r²SCAN gives NbRu6Y5 (No. 71) a Nb–Ru nearest-neighbor distance of 2.73 Å and an Y–Ru nearest-neighbor distance of 2.83 Å. r²SCAN predicts that Ba2CaNbO6 (Fm-3m) has a Nb–O nearest-neighbor distance of 1.98 Å, a Ca–O nearest-neighbor distance of 2.27 Å and a Ba–O nearest-neighbor distance of 3.01 Å. r²SCAN predicts that L10 FeNi has a Fe–Ni nearest-neighbor distance of 2.51 Å. r²SCAN gives AgGa2In4 (No. 9) a shortest Ga–Ga bond length of 2.65 Å, an Ag–Ga nearest-neighbor distance of 2.71 Å, an Ag–In nearest-neighbor distance of 2.75 Å and an In–Ga nearest-neighbor distance of 2.77 Å.